Simulation summary

Task: estimate the rev-vdW-DF2 result for N2O on O-terminated TiN(111), with a full O layer occupying the next N layer's sites (1.08 intact molecules per nm²) (remark: not checked against measurements; an idealized termination; at best metastable, as a reacted form is lower in r2SCAN+rVV10).
Answer: electronic adsorption energy ΔE_ads, exothermic negative -0.16 eV

Q: What does optB88-vdW//rev-vdW-DF2 give for SiCl2* → SiCl* + Cl* on Ru(0001) already carrying 15.7 × 10¹⁴ Si adatoms/cm² (simulation cell of 1.02 nm² in the surface plane) (remark: not checked against measurements; the layer is metastable)?
A: The energy change of the surface reaction, each species adsorbed on its own is -0.14 eV.

Task: estimate the DD-RSH-CAM result for the Mo interstitial in A-La2O3 (remark: a lower state may be missing; this method missed its lab check on levels).
Answer: zero-phonon transition energy for electron capture by the q = +4 defect 3.50 eV, Franck–Condon relaxation energy on electron trapping by the +4 charge state 2.70 eV, avg. phonon energy (e⁻ capture at q = +4) 38 meV, lower-bound Huang-Rhys factor for capture of an electron by the defect with charge +4 70.3 and classical barrier for electron capture by multiphonon emission at a center of charge +4 0.06 eV

Task: estimate the HSE06 on r²SCAN+rVV10 geometries result for a free-standing (001) slab of polar orthorhombic (Pca21) HfO2 with 2 cation layers (c-axis polarization, per 26 Å² cell: 1 extra OH⁻ on the positive side, 1 extra H⁺ on the negative side) (remark: not checked against measurements; sensitive to the arrangement of H; the k-mesh can miss a band edge).
Answer: ionization energy at the positive polar face 7.44 eV, ionisation potential at the negatively polarised face 7.14 eV, electron affinity E_vac − E_C on the side with positive bound polarization charge 2.38 eV, EA of the negatively polarized surface 2.08 eV and theoretical band gap (counting any surface states) 5.1 eV

Q: What does r²SCAN + T-matrix and Boltzmann transport give for a Ba-on-Si substitution in zinc-blende SiC (defect density 1e20 cm-3, +2 charge state, 4 unpaired spins, electron-phonon scattering not included) (remark: this method missed its lab check on dopants that give free carriers; the defect's scattering is probably a little low; leaves out scattering by the defect's spin or reorientation; may not be converged in the phonon mesh)?
A: The reduction in lattice thermal conductivity at room temperature is 66 % and the excess thermal resistivity at room temperature is 3.8 m K/kW.

Task: estimate the a collision-limit estimate on PBE0-D3(BJ) result for the gas-phase reaction Cu(C5Me5)2 → Cu(C5Me5) + C5Me5 (remark: not checked against measurements; the functionals disagree widely).
Answer: log10 of the upper-bound first-order rate constant (s⁻¹) in the high-pressure limit at 200 °C -5.0, log10 of the upper-bound first-order rate constant (s⁻¹) in the high-pressure limit at 300 °C -0.7 and log10 of the upper-bound first-order rate constant (s⁻¹) in the high-pressure limit at 400 °C 2.4

Task: estimate the r2SCAN result for an O atom (bonded to 2 In and 1 Ga at 1.85 to 2.20 Å) in amorphous multicomponent oxide with In, Ga and Zn cations in a mole ratio of 3:1:2 (defect-free, melt-quenched sample 3) (remark: such values missed their lab check; a learned potential made the glass).
Answer: ¹⁷O C_Q 5.05 MHz and electric field gradient asymmetry parameter 0.28

Q: What does optB88-vdW//r²SCAN+rVV10 give for the reaction Mo(MeCp)(CO)2(NO) → Mo(MeCp)(CO)(NO)* + CO (Mo(MeCp)(CO)2(NO) = dicarbonyl(methylcyclopentadienyl)(nitrosyl)molybdenum) at a full inhibitor layer of (dimethylamino)trimethylsilane (bound by SiMe3(NMe2) + H* → SiC3H9* + C2H7N; 2.7 per nm²), less one molecule per cell, on OH-terminated amorphous Al2O3 (7.2 OH nm⁻²) (lateral cell area: 1.11 nm²) (remark: not checked against measurements; from a constrained structure, not a true saddle; one patch of a glass that a learned potential made; the slab has a lower form; the true top may be higher)?
A: The TS energy relative to separated reactants is -0.29 eV, the E_TS − E_IS, with the adsorbed state as initial state (IS) is 0.74 eV and the E_TS(inhibited) − E_TS(uninhibited), each at its best site is -0.33 eV.

Task: estimate the LAK on r²SCAN geometries result for a Ga atom (bonded to 4 O at 1.81 to 1.90 Å) in amorphous ternary oxide containing gallium and zinc in a mole ratio of 1 to 1 (defect-free, melt-quenched sample 2) (remark: such values missed their lab check; a learned potential made the glass).
Answer: ⁷¹Ga quadrupolar coupling constant C_Q 24.5 MHz

Q: What does HSE06 ΔSCF on r²SCAN+rVV10 geometries give for a surface O atom (bonded to Si, and to Al of the adsorbate; level with the adsorbate-free surface's top heavy atom; one of 2 alike) beside the adsorbed product of the step O-H* + O-AlCl2* → (O)2AlCl* + HCl (earlier: AlCl3 monomer binds at O-H and loses Cl as HCl) on (OH + H)/Si(100)-(2×1) (one pair per dimer, all OH on one side of the row) (adsorption density 0.85 nm⁻²) (remark: its lab check passed, but had no case like this; the product may have lower forms)?
A: The O 1s binding energy (referenced to the vacuum level of the adsorbate-free surface, calibrated to one measured line) is 535.66 eV.

Task: estimate the ωB97M-V//ωB97X-D3(BJ) result for gaseous Nb(NtBu)Cl2 (name: (tert-butylimido)dichloroniobium) (remark: a ground state's spin is unsure).
Answer: Nb-centred 4d character of the orbital holding the additional electron in the structurally relaxed anion 84 %, Cl-centred 3p character of the orbital holding the additional electron in the structurally relaxed anion 12 %, contribution from outside the free atoms' occupied shells to the extra electron's orbital in the optimised anion 4 % and rms radius of the added electron's orbital at the anion equilibrium geometry 1.4 Å

Q: What does B2GP-PLYP-D3(BJ)//ωB97X-D3(BJ) give for the gas-phase dissociative electron attachment e⁻ + VO(OMe)3 → VO(OMe)2⁻ + OCH3 (remark: not checked against measurements)?
A: The reaction threshold energy from thermochemistry at 0 K is 3.25 eV.

Q: What does rev-vdW-DF2 give for H elimination from adsorbed cyclo[CH2CH2CH2CH2CH] to adsorbed cyclo[CH2CH2CH2CHCH] plus adsorbed H on the Al-terminated Al3Ta(110) surface (remark: this method missed its lab check)?
A: The forward barrier E_a,fwd, referenced to the adsorbed reactant is 1.04 eV.

Task: estimate the HSE06 (partly with r²SCAN force constants) + T-matrix and Boltzmann transport result for interstitial F in cubic BAs (F-43m) (charge -1, no free-carrier scattering, 1e20 defects/cm³) (remark: the same calculation in r2SCAN missed its lab check on dopants that give free carriers).
Answer: lattice thermal conductivity at room temperature with defect scattering from force-constant changes only (defect mass neglected) 367 W m-1 K-1

Task: estimate the RPBE result for GaAs (F-43m) (constant hydrostatic P = 8 GPa, tension ∥ [100], other σ_ij relaxed, σ and ε referenced to the state under P alone) (remark: past the first instability in r2SCAN).
Answer: tensile Cauchy stress σ at a strain of 27.5% 20.3 GPa and tensile Cauchy stress σ at a strain of 30% 19.6 GPa

Q: What does PBEsol give for tetragonal Ni12P5 (at the r2SCAN equilibrium geometry)?
A: The Fermi velocity averaged over the Fermi surface is 2.87 ×10⁵ m/s.